Calculated properties

(001) Pb3S2Se surface (space group Immm), 12.7 Å film by HISS -> calculated band gap 1.82 eV